Calculated properties

PBEsol run on TiMnFePt(110) (space group #216), 6.4 Å thick film (remark: doubtful) finished: surface energy per unit area = 2.27 J/m^2